First-principles data

zinc carbodiimide (ZnCN$_{2}$) (P6$_{3}$/mmc, no. 194) by r²SCAN => crystal density 4.127 g cm⁻³, mean NN distance 1.463 Å, unit-cell parameter a 3.238 Å, c-axis lattice parameter 9.343 Å, mean Zn-site bond distance (CN = 6) 2.174 Å
W2S3Se (R3m), -3.6% biaxial strain in the (0001) plane by DD-r2SCANH+SOC => calculated E$_{g}$^dir 2.392 eV
Al2NP (Cm) by HSE03 => calculated bandgap energy 1.17 eV
AgCu$_{2}$RhMg$_{4}$ (R$\bar{3}$m, no. 166) by r²SCAN => volume 15.7 Å^3/atom